Relaxed structures from a DFT study of an O vacancy near the interface of SiO2 on GaN(1-100)

They can include metastable forms and reference structures, such as a clean host or a free molecule. Learned potentials proposed many of the starting structures, and made any amorphous part.

A reaction's end (Ga80H6N80O69Si35, charge +2), relaxed in r2SCAN:
270
Lattice="12.7344 0 0 0 10.3688 0 -0.7418 0.9081 25.2844" pbc="T T T"
N 10.897 4.709 0.417
Ga 10.908 2.736 0.591
N 4.577 4.837 0.631
Ga 10.937 7.941 0.643
Ga 1.395 8.046 0.6
N 10.854 9.895 0.643
N 1.464 10.036 0.597
Ga 1.407 2.798 0.681
N 7.718 4.622 0.709
N 1.399 4.751 0.67
Ga 7.741 8.017 0.694
Ga 4.596 2.881 0.798
Ga 4.55 8.057 0.789
N 4.623 10.012 0.826
Ga 7.734 2.704 0.941
N 7.7 9.982 0.908
Ga 12.522 0.243 1.488
Ga 9.345 5.37 1.547
Ga 12.485 5.429 1.465
N 12.514 2.192 1.575
Ga 2.971 5.483 1.589
N 9.349 7.317 1.628
N 12.552 7.381 1.588
Ga 9.349 0.215 1.719
Ga 2.987 0.283 1.686
N 2.984 2.234 1.685
N 9.407 2.161 1.728
Ga 6.17 5.429 1.654
N 2.923 7.424 1.672
N 6.158 7.371 1.685
Ga 6.149 0.268 1.833
N 6.114 2.208 1.835
Ga 12.513 2.83 3.409
N 2.974 4.816 3.44
N 9.352 4.781 3.428
N 12.508 4.792 3.354
Ga 12.534 8.014 3.417
N 12.53 9.978 3.377
Ga 9.375 2.828 3.516
Ga 2.97 2.86 3.497
N 6.154 4.807 3.502
Ga 2.944 8.031 3.494
Ga 6.159 8.006 3.515
Ga 9.354 7.978 3.459
N 9.354 9.935 3.53
N 2.968 9.987 3.503
Ga 6.151 2.858 3.603
N 6.15 9.954 3.615
Ga 1.355 5.437 4.332
Ga 10.95 5.428 4.341
Ga 7.772 0.235 4.446
Ga 10.966 0.232 4.373
Ga 1.355 0.258 4.362
N 1.36 2.213 4.385
N 10.965 2.188 4.416
Ga 7.771 5.43 4.385
Ga 4.549 5.451 4.396
N 1.359 7.388 4.418
N 4.541 7.395 4.431
N 7.764 7.374 4.423
N 10.961 7.377 4.394
Ga 4.541 0.255 4.451
N 4.539 2.209 4.465
N 7.777 2.194 4.454
Ga 1.366 2.848 6.209
Ga 10.943 2.842 6.229
N 1.368 4.803 6.203
N 7.762 4.797 6.243
N 10.94 4.798 6.212
Ga 1.373 8.031 6.241
Ga 7.76 8.023 6.248
Ga 10.956 8.021 6.224
N 1.371 9.986 6.221
N 10.953 9.975 6.232
Ga 7.769 2.844 6.263
Ga 4.555 2.854 6.267
N 4.561 4.808 6.253
Ga 4.548 8.03 6.259
N 4.548 9.98 6.283
N 7.76 9.973 6.284
Ga 2.953 5.448 7.13
Ga 6.168 5.443 7.145
Ga 9.357 5.438 7.145
Ga 12.522 5.443 7.138
Ga -0.204 10.619 7.149
Ga 9.365 10.619 7.15
N 2.954 2.21 7.159
N 6.164 2.21 7.177
N 9.357 2.207 7.191
N 12.523 2.205 7.162
N -0.196 7.393 7.21
N 2.954 7.399 7.213
N 6.15 7.392 7.178
N 9.366 7.388 7.162
Ga 2.95 10.624 7.153
Ga 6.153 10.621 7.154
Ga -0.227 2.855 8.965
Ga 2.965 2.857 8.96
Ga 6.173 2.86 8.984
Ga 9.345 2.855 9.01
N -0.214 4.812 9.009
N 2.958 4.814 8.994
N 6.171 4.812 9.014
N 9.351 4.804 9.009
Ga -0.188 8.039 9.042
Ga 2.958 8.046 9.047
Ga 6.151 8.037 8.998
Ga 9.369 8.039 8.976
N -0.2 9.986 9.004
N 2.959 9.991 9.005
N 6.146 9.986 8.998
N 9.353 9.994 9.001
N 1.373 2.199 9.867
N 4.572 2.207 9.889
N 10.936 2.223 9.944
Ga 7.773 5.435 9.934
Ga 10.927 5.444 9.938
Ga 1.369 5.481 9.896
Ga 4.565 5.468 9.86
N 7.766 7.384 9.877
Ga 1.382 10.601 9.929
Ga 4.554 10.611 9.901
Ga 7.741 10.645 9.872
Ga 10.946 10.633 9.903
N 7.739 2.235 9.972
N 4.551 7.412 9.996
N 10.95 7.394 9.954
N 1.401 7.421 10.091
Ga 1.339 2.895 11.61
Ga 7.786 8.067 11.65
Ga 4.584 2.878 11.652
N 4.566 4.827 11.715
N 7.723 10.015 11.688
N 10.952 9.992 11.735
Ga 7.742 2.868 11.803
Ga 10.929 2.881 11.756
N 7.782 4.805 11.832
N 10.907 4.827 11.801
N 1.369 4.854 11.76
Ga 10.944 8.044 11.761
Ga 4.593 8.057 11.835
N 1.399 9.98 11.788
N 4.533 9.996 11.751
Ga 1.376 8.053 11.984
N 2.959 2.295 12.532
Ga 2.984 5.491 12.544
N -0.167 2.192 12.629
N 6.254 7.384 12.633
Ga 9.332 10.616 12.602
N 9.341 2.182 12.658
Ga -0.247 5.435 12.743
Ga 6.165 5.442 12.658
N 9.325 7.459 12.669
Ga 6.152 10.549 12.682
Ga -0.214 10.578 12.708
Ga 2.969 10.618 12.73
N 6.085 2.165 12.794
Ga 9.358 5.482 12.822
N -0.251 7.374 12.895
N 3.105 7.353 13.114
H 9.39 2.465 13.639
Si 2.773 2.909 14.09
H 2.893 4.425 14.1
Si -0.046 2.837 14.244
O 5.873 4.468 14.211
O 6.067 9.579 14.231
O 9.148 9.82 14.203
H 2.953 10.45 14.247
Si 5.847 2.901 14.344
O -0.141 4.427 14.26
Si 6.379 8.008 14.288
Si 9.227 8.225 14.277
O -0.193 9.657 14.288
Si 12.164 8.115 14.514
O 9.567 5.064 14.586
O 1.459 2.445 14.831
O 4.162 2.523 14.935
Si 3.634 7.426 14.885
O 7.837 7.637 14.908
O 11.597 1.986 15.049
O 5.227 7.097 14.97
O 10.621 7.813 14.959
O 6.408 2.133 15.606
H 4.16 1.953 15.723
O 0.205 7.357 15.7
O 3.584 8.85 15.676
O 2.904 6.262 15.755
Si 9.382 4.702 16.147
O 7.921 4.025 16.28
Si 11.361 2.288 16.63
O 10.432 3.584 16.664
Si 7.276 2.698 16.88
O 8.223 1.443 17.111
O 0.065 2.62 17.266
O 9.458 5.842 17.277
Si 0.088 7.491 17.334
Si 3.845 9.07 17.297
O 10.741 1.008 17.379
Si 2.778 6.28 17.415
O 0.375 9.062 17.584
O 2.753 10.223 17.645
O 1.234 6.459 17.84
O 3.61 7.582 17.899
O 5.245 9.552 17.97
O 3.4 4.953 18.075
O 11.459 7.152 18.093
Si 9.337 1.05 18.194
O 6.434 3.083 18.178
Si 1.403 9.888 18.503
Si 10.081 6.49 18.626
Si 0.436 2.407 18.834
O 8.994 10.007 18.805
O 0.757 0.852 19.094
O 1.701 3.3 19.132
O 8.954 7.505 19.154
O 9.399 2.236 19.293
Si 3.122 3.959 19.347
O 4.231 2.798 19.402
Si 5.813 2.551 19.581
Si 5.623 9.817 19.568
O 6.103 0.982 19.723
O 11.943 2.899 19.732
O 1.858 8.88 19.65
O 10.428 5.562 19.925
Si 8.537 8.881 19.86
O 6.913 8.935 20.029
Si 10.581 2.37 20.412
O 4.287 9.607 20.478
O 3.093 4.707 20.76
Si 2.931 8.763 20.844
O 10.863 0.877 20.916
O 6.437 3.314 20.858
O 3.415 7.251 20.946
O 8.168 5.294 21.159
O 5.486 5.724 21.206
O 9.395 9.087 21.231
Si 9.769 5.054 21.333
O 10.095 3.469 21.48
Si 3.899 5.859 21.531
Si 6.714 4.736 21.588
O 12.049 8.982 21.77
Si 10.698 9.897 21.795
O 2.051 9.164 22.119
O 10.35 5.75 22.708
Si 0.574 9.296 22.785
O 3.493 5.76 23.105
O 0.313 10.884 23.104
O 6.721 4.675 23.205
O 10.532 10.438 23.3
O 2.631 0.888 23.842
O 8.214 11.043 23.823
O 8.278 6.622 23.947
O 5.43 11.07 23.886
Si 9.884 6.469 24.1
O 5.629 6.821 24.122
O 0.555 8.434 24.147
Si 9.746 1.044 24.283
Si 1.097 1.293 24.254
Si 6.909 5.871 24.267
O 10.09 2.609 24.362
O 0.792 2.857 24.363
Si 4.038 6.613 24.361
O 10.455 7.929 24.362
Si 6.862 1.167 24.546
Si 4.032 1.303 24.498
O 4.079 2.899 24.541
O 3.466 8.091 24.509
H 7.044 8.725 24.472
O 6.955 2.739 24.67
H 0.689 5.997 24.988

A reaction's end (Ga80H6N80O69Si35, charge +2), relaxed in r2SCAN:
270
Lattice="12.7344 0 0 0 10.3688 0 -0.7418 0.9081 25.2844" pbc="T T T"
N 10.901 4.716 0.42
Ga 10.907 2.74 0.598
N 4.579 4.835 0.631
Ga 1.396 8.044 0.601
N 10.856 9.898 0.637
N 1.464 10.034 0.596
Ga 1.407 2.797 0.686
N 7.721 4.619 0.708
N 1.4 4.749 0.672
Ga 10.936 7.944 0.652
Ga 7.741 8.015 0.698
Ga 4.596 2.877 0.804
Ga 4.552 8.055 0.795
N 4.623 10.01 0.829
Ga 7.734 2.701 0.946
N 7.7 9.98 0.909
Ga 12.523 0.242 1.492
Ga 12.488 5.428 1.474
N 12.513 2.191 1.575
Ga 9.345 5.369 1.554
Ga 2.972 5.479 1.594
N 9.348 7.316 1.63
N 12.553 7.38 1.587
Ga 9.349 0.214 1.721
Ga 2.988 0.279 1.691
N 2.983 2.23 1.687
N 9.408 2.159 1.73
Ga 6.172 5.425 1.659
N 2.923 7.42 1.671
N 6.159 7.367 1.687
Ga 6.149 0.264 1.838
N 6.115 2.204 1.838
Ga 12.511 2.825 3.414
N 2.973 4.809 3.44
N 9.35 4.776 3.429
N 12.507 4.787 3.356
Ga 12.534 8.009 3.422
N 12.528 9.973 3.377
Ga 9.372 2.823 3.523
Ga 2.968 2.854 3.502
N 6.153 4.8 3.503
Ga 2.942 8.024 3.498
Ga 6.158 7.999 3.521
Ga 9.352 7.973 3.465
N 9.353 9.93 3.528
N 2.966 9.981 3.504
Ga 6.149 2.851 3.609
N 6.148 9.947 3.617
Ga 1.354 5.429 4.338
Ga 10.948 5.421 4.347
Ga 7.771 0.228 4.45
Ga 10.963 0.225 4.377
Ga 1.353 0.25 4.367
N 1.357 2.205 4.386
N 10.963 2.181 4.418
Ga 4.547 5.442 4.402
Ga 7.768 5.423 4.392
N 1.357 7.38 4.418
N 4.539 7.387 4.431
N 7.763 7.367 4.425
N 10.959 7.37 4.394
Ga 4.539 0.247 4.456
N 4.536 2.201 4.468
N 7.775 2.187 4.457
Ga 1.362 2.838 6.215
Ga 10.938 2.833 6.235
N 1.365 4.793 6.202
N 7.757 4.787 6.245
N 10.937 4.788 6.211
Ga 1.369 8.018 6.246
Ga 10.953 8.01 6.229
N 1.367 9.974 6.223
N 10.947 9.964 6.231
Ga 4.551 2.844 6.274
Ga 7.763 2.834 6.271
N 4.557 4.796 6.252
Ga 4.545 8.017 6.264
Ga 7.756 8.011 6.253
N 4.544 9.968 6.285
N 7.758 9.962 6.283
Ga 2.95 5.434 7.139
Ga 9.354 5.425 7.15
Ga 12.519 5.429 7.144
Ga 12.523 10.608 7.147
N 2.948 2.195 7.161
N 6.158 2.198 7.183
N 9.353 2.195 7.194
N 12.518 2.193 7.165
Ga 6.161 5.429 7.156
N -0.201 7.38 7.211
N 2.95 7.387 7.214
N 6.147 7.379 7.177
N 9.363 7.376 7.164
Ga 2.946 10.611 7.156
Ga 6.152 10.61 7.154
Ga 9.36 10.608 7.153
Ga -0.231 2.846 8.972
Ga 2.958 2.842 8.967
Ga 9.333 2.842 9.018
Ga 6.162 2.851 8.997
N -0.216 4.799 9.006
N 2.952 4.794 8.99
N 6.162 4.8 9.017
N 9.348 4.79 9.008
Ga -0.189 8.013 9.049
Ga 6.144 8.013 9.002
Ga 9.362 8.022 8.982
N -0.215 9.965 9
N 2.954 9.974 9.014
N 6.149 9.966 8.992
N 9.346 9.978 9
Ga 2.954 8.022 9.054
N 1.363 2.181 9.876
N 4.559 2.19 9.9
N 10.929 2.206 9.947
Ga 4.547 5.441 9.894
Ga 7.767 5.417 9.938
Ga 10.926 5.423 9.939
Ga 1.376 5.458 9.916
N 7.761 7.369 9.878
Ga 1.357 10.59 9.902
Ga 4.57 10.603 9.877
Ga 7.737 10.635 9.876
Ga 10.934 10.618 9.902
N 7.731 2.222 9.976
N 4.548 7.391 9.99
N 10.945 7.375 9.958
N 1.395 7.401 10.088
Ga 1.35 2.913 11.621
Ga 4.564 2.881 11.679
N 4.546 4.814 11.722
Ga 7.768 8.048 11.653
N 4.569 9.94 11.744
N 7.713 9.998 11.687
N 10.938 9.968 11.733
Ga 7.706 2.856 11.823
Ga 10.914 2.869 11.755
N 1.365 4.845 11.75
N 7.788 4.794 11.821
N 10.905 4.81 11.806
Ga 4.577 7.981 11.842
Ga 10.938 8.017 11.765
N 1.361 9.906 11.786
Ga 1.406 7.96 12.003
Ga 2.967 10.595 12.432
N 2.92 2.189 12.499
N -0.162 2.155 12.62
N 6.247 7.357 12.639
Ga 9.316 10.602 12.595
N 9.33 2.167 12.656
Ga -0.233 5.407 12.734
Ga 6.153 5.406 12.661
N 9.315 7.446 12.671
Ga -0.239 10.544 12.699
Ga 6.164 10.572 12.701
N 6.059 2.17 12.784
Ga 2.975 5.331 12.785
Ga 9.349 5.466 12.818
N -0.259 7.349 12.911
N 3.088 7.386 13.094
H 9.358 2.446 13.638
H 2.91 4.607 14.132
Si 2.882 2.059 14.204
Si -0.008 2.821 14.196
O 6.014 4.479 14.226
O 6.069 9.573 14.225
O 9.148 9.815 14.204
O -0.151 4.394 14.265
Si 6.362 7.998 14.284
Si 9.211 8.217 14.273
O -0.186 9.646 14.295
H 2.94 10.86 14.296
Si 5.743 2.921 14.368
Si 12.15 8.101 14.517
O 9.622 5.074 14.591
Si 3.597 7.496 14.849
O 1.461 2.409 14.893
O 4.196 2.61 14.875
O 7.823 7.631 14.911
O 5.183 7.139 14.983
O 10.606 7.817 14.963
O 11.646 1.971 15.061
O 6.534 2.158 15.518
O 3.562 8.963 15.606
O 0.17 7.379 15.741
O 2.836 6.404 15.778
Si 9.44 4.756 16.154
O 8.014 4.061 16.355
Si 11.328 2.302 16.592
H 0.919 2.538 16.594
O 10.559 3.669 16.691
Si 7.314 2.708 16.817
O 8.319 1.484 17.06
O 0.17 2.568 17.237
Si 3.858 9.177 17.227
O 9.545 5.903 17.272
Si 2.777 6.398 17.418
Si 0.082 7.559 17.363
O 10.815 1.078 17.464
O 0.373 9.142 17.584
O 2.742 10.299 17.63
O 1.239 6.551 17.893
O 3.619 7.704 17.87
O 5.251 9.646 17.927
O 6.473 3.056 18.13
O 3.409 5.073 18.086
Si 9.346 1.071 18.202
O 11.471 7.258 18.168
Si 1.435 9.902 18.512
Si 10.105 6.539 18.649
O 9.023 10.005 18.757
Si 0.507 2.412 18.936
O 1.734 3.367 19.076
O 0.811 0.875 19.155
O 8.944 7.512 19.182
O 9.372 2.234 19.328
Si 3.169 4.043 19.321
O 4.258 2.872 19.359
Si 5.838 2.585 19.536
Si 5.621 9.862 19.532
O 11.909 2.933 19.602
O 1.87 8.886 19.646
O 6.097 1.018 19.734
Si 8.537 8.912 19.842
O 10.457 5.592 19.934
O 6.915 8.978 19.988
Si 10.585 2.39 20.4
O 4.29 9.633 20.447
O 6.465 3.348 20.813
O 3.098 4.732 20.76
Si 2.951 8.777 20.838
O 10.948 0.913 20.891
O 3.444 7.27 20.941
O 8.197 5.3 21.163
O 5.502 5.738 21.206
O 9.403 9.161 21.2
Si 9.798 5.083 21.341
O 10.165 3.5 21.471
Si 3.917 5.877 21.538
Si 6.734 4.748 21.58
O 12.059 8.999 21.761
Si 10.722 9.934 21.779
O 2.062 9.175 22.108
O 10.373 5.77 22.716
Si 0.586 9.304 22.782
O 3.496 5.77 23.103
O 0.324 10.892 23.096
O 6.735 4.671 23.195
O 10.537 10.483 23.273
O 2.633 0.888 23.843
O 8.213 11.042 23.824
O 8.283 6.614 23.94
O 5.43 11.069 23.887
Si 9.889 6.48 24.11
O 5.635 6.811 24.115
O 0.563 8.441 24.14
Si 9.742 1.055 24.283
Si 1.101 1.294 24.26
Si 6.915 5.864 24.266
O 10.078 2.622 24.361
O 0.792 2.858 24.364
Si 4.045 6.613 24.367
O 10.447 7.947 24.359
Si 6.861 1.166 24.549
Si 4.034 1.302 24.503
O 4.078 2.898 24.543
O 3.476 8.093 24.509
H 7.044 8.721 24.475
O 6.952 2.738 24.672
H 0.689 5.995 24.99

A reaction's end (Ga80H6N80O69Si35, charge +2), relaxed in r2SCAN:
270
Lattice="12.7344 0 0 0 10.3688 0 -0.7418 0.9081 25.2844" pbc="T T T"
N 10.899 4.704 0.421
Ga 10.908 2.731 0.594
N 4.576 4.835 0.628
Ga 10.938 7.936 0.645
Ga 1.397 8.04 0.595
N 10.857 9.89 0.642
N 1.465 10.029 0.599
Ga 1.408 2.792 0.685
N 7.718 4.615 0.712
N 1.4 4.744 0.673
Ga 7.742 8.014 0.696
Ga 4.596 2.877 0.8
Ga 4.552 8.055 0.798
N 4.624 10.009 0.832
Ga 7.735 2.699 0.945
N 7.701 9.98 0.91
Ga 12.524 0.236 1.488
Ga 9.345 5.364 1.548
Ga 12.486 5.423 1.467
N 12.515 2.186 1.579
Ga 2.972 5.477 1.591
N 9.349 7.31 1.631
N 12.554 7.375 1.589
Ga 9.351 0.21 1.718
Ga 2.987 0.277 1.688
N 2.985 2.228 1.69
N 9.409 2.155 1.731
Ga 6.17 5.424 1.653
N 2.922 7.418 1.675
N 6.16 7.366 1.689
Ga 6.15 0.264 1.836
N 6.114 2.203 1.839
Ga 12.514 2.822 3.412
N 2.975 4.808 3.443
N 9.352 4.773 3.431
N 12.51 4.784 3.358
Ga 12.537 8.006 3.418
N 12.532 9.97 3.38
Ga 9.376 2.821 3.52
Ga 2.971 2.852 3.502
N 6.155 4.8 3.505
Ga 2.944 8.023 3.497
Ga 6.161 7.998 3.519
Ga 9.356 7.97 3.461
N 9.356 9.927 3.53
N 2.969 9.979 3.507
Ga 6.152 2.851 3.607
N 6.152 9.947 3.619
Ga 1.356 5.428 4.336
Ga 10.951 5.419 4.344
Ga 1.355 0.249 4.365
Ga 7.776 0.228 4.446
Ga 10.967 0.223 4.374
N 1.361 2.204 4.391
N 10.966 2.179 4.421
Ga 4.55 5.442 4.4
Ga 7.772 5.421 4.389
N 1.359 7.378 4.423
N 4.542 7.387 4.435
N 7.767 7.365 4.427
N 10.963 7.368 4.396
Ga 4.543 0.246 4.454
N 4.54 2.201 4.471
N 7.778 2.186 4.459
Ga 1.366 2.837 6.216
Ga 10.943 2.832 6.234
N 1.37 4.793 6.209
N 7.764 4.787 6.249
N 10.943 4.788 6.216
Ga 1.373 8.018 6.245
Ga 7.764 8.011 6.25
Ga 10.957 8.01 6.226
N 1.372 9.974 6.227
N 10.953 9.964 6.233
Ga 4.557 2.844 6.274
Ga 7.771 2.834 6.269
N 4.562 4.797 6.258
Ga 4.551 8.018 6.263
N 4.55 9.969 6.288
N 7.765 9.962 6.284
Ga 2.955 5.435 7.137
Ga 12.523 5.429 7.144
Ga -0.207 10.61 7.145
Ga 6.161 10.612 7.148
N -0.211 2.194 7.17
N 2.954 2.197 7.167
N 6.166 2.2 7.185
N 9.359 2.196 7.2
Ga 6.168 5.43 7.152
Ga 9.361 5.426 7.151
N -0.196 7.38 7.214
N 2.956 7.388 7.22
N 6.153 7.379 7.18
N 9.369 7.377 7.168
Ga 2.951 10.612 7.154
Ga 9.367 10.61 7.154
Ga -0.229 2.845 8.977
Ga 2.964 2.842 8.97
Ga 9.344 2.844 9.022
Ga 6.177 2.85 8.996
N -0.212 4.8 9.017
N 2.961 4.797 9
N 6.173 4.801 9.024
N 9.358 4.793 9.013
Ga -0.19 8.017 9.045
Ga 6.16 8.017 8.998
Ga 9.371 8.026 8.982
N -0.21 9.967 9.003
N 2.962 9.977 9.02
N 6.162 9.968 8.991
N 9.355 9.981 9.005
Ga 2.961 8.026 9.054
N 1.369 2.19 9.884
N 4.572 2.197 9.9
Ga 4.564 5.441 9.878
Ga 7.781 5.422 9.941
Ga 1.374 5.455 9.907
N 7.77 7.374 9.885
Ga 1.36 10.6 9.895
Ga 4.585 10.609 9.864
Ga 7.748 10.64 9.879
Ga 10.941 10.623 9.91
N 7.74 2.226 9.983
N 10.936 2.211 9.956
Ga 10.931 5.428 9.951
N 4.557 7.388 9.995
N 10.953 7.38 9.965
N 1.401 7.398 10.093
Ga 1.354 2.887 11.646
Ga 4.575 2.859 11.686
N 4.556 4.81 11.745
Ga 7.79 8.059 11.658
N 4.595 9.947 11.736
N 7.726 10.007 11.693
N 10.951 9.975 11.742
Ga 7.722 2.86 11.831
Ga 10.928 2.869 11.774
N 1.382 4.841 11.774
N 7.797 4.799 11.82
N 10.916 4.813 11.817
Ga 4.621 8.007 11.83
Ga 10.943 8.025 11.773
N 1.36 9.921 11.784
Ga 1.364 7.993 11.985
Ga 2.983 10.588 12.397
N 2.94 2.171 12.491
N -0.162 2.177 12.634
Ga 2.986 5.48 12.58
N 6.264 7.366 12.647
Ga 9.331 10.612 12.607
N 9.338 2.174 12.667
Ga 6.188 5.42 12.672
N 9.325 7.45 12.679
Ga -0.239 10.577 12.722
Ga 6.186 10.588 12.712
N 6.07 2.185 12.796
Ga -0.242 5.403 12.77
Ga 9.357 5.467 12.834
N -0.251 7.349 12.914
N 3.107 7.378 13.103
H 9.383 2.447 13.651
H 2.772 4.535 14.132
Si 2.896 1.987 14.204
O 6.001 4.506 14.229
O 6.064 9.579 14.225
O 9.147 9.816 14.206
Si 0.011 2.808 14.256
O -0.065 4.399 14.28
Si 6.384 8.011 14.294
Si 9.227 8.221 14.284
O -0.153 9.644 14.29
H 3.051 10.81 14.289
Si 5.734 2.946 14.378
Si 12.171 8.109 14.528
O 9.594 5.075 14.595
H 2.75 5.125 14.669
O 1.484 2.342 14.819
O 4.155 2.715 14.815
Si 3.63 7.511 14.868
O 7.837 7.639 14.919
O 11.609 1.99 15.042
O 5.206 7.146 14.993
O 10.626 7.826 14.964
O 6.454 2.161 15.551
O 3.553 8.959 15.607
O 0.2 7.372 15.731
O 2.877 6.354 15.756
Si 9.397 4.716 16.159
O 7.94 4.064 16.328
Si 11.37 2.3 16.622
O 10.453 3.599 16.663
Si 7.266 2.712 16.844
O 8.23 1.465 17.095
O 0.079 2.632 17.248
Si 3.842 9.179 17.247
O 9.512 5.876 17.267
O 10.75 1.025 17.377
Si 2.784 6.363 17.442
Si 0.083 7.551 17.363
O 0.358 9.13 17.577
O 2.727 10.293 17.607
O 3.626 7.68 17.834
O 1.247 6.54 17.875
O 5.237 9.638 17.938
O 3.42 5.048 18.097
O 11.467 7.212 18.14
Si 9.335 1.069 18.177
O 6.432 3.087 18.154
Si 1.399 9.95 18.492
Si 10.089 6.516 18.636
Si 0.443 2.46 18.821
O 9.003 10.016 18.777
O 0.785 0.914 19.114
O 1.682 3.397 19.104
O 8.942 7.514 19.156
O 9.397 2.239 19.294
Si 3.127 4 19.328
O 4.211 2.818 19.354
Si 5.794 2.58 19.548
Si 5.617 9.857 19.546
O 1.86 8.924 19.621
O 6.087 1.016 19.745
O 11.935 2.934 19.71
Si 8.532 8.905 19.838
O 10.431 5.582 19.931
O 6.907 8.966 19.991
Si 10.585 2.385 20.399
O 4.287 9.611 20.457
O 6.398 3.364 20.827
O 3.13 4.701 20.767
Si 2.925 8.776 20.817
O 10.888 0.897 20.912
O 3.383 7.252 20.895
O 8.17 5.307 21.163
O 5.497 5.789 21.217
O 9.389 9.119 21.211
Si 9.77 5.062 21.333
O 10.097 3.477 21.473
Si 3.903 5.886 21.519
Si 6.705 4.765 21.577
O 12.045 8.986 21.763
Si 10.7 9.914 21.78
O 2.047 9.159 22.101
O 10.352 5.751 22.712
Si 0.573 9.293 22.776
O 3.49 5.794 23.092
O 0.315 10.88 23.103
O 6.71 4.678 23.197
O 10.53 10.442 23.291
O 2.633 0.879 23.845
O 8.214 11.041 23.828
O 5.431 11.066 23.891
O 8.278 6.614 23.954
Si 9.884 6.466 24.102
O 5.631 6.824 24.135
O 0.558 8.432 24.14
Si 9.747 1.041 24.28
Si 1.099 1.287 24.255
Si 6.906 5.865 24.266
O 10.091 2.607 24.366
O 0.795 2.851 24.368
Si 4.039 6.621 24.36
O 10.455 7.926 24.365
Si 6.863 1.166 24.548
Si 4.033 1.298 24.501
O 4.076 2.894 24.544
O 3.469 8.099 24.515
H 7.05 8.724 24.474
O 6.954 2.739 24.672
H 0.69 5.989 24.99
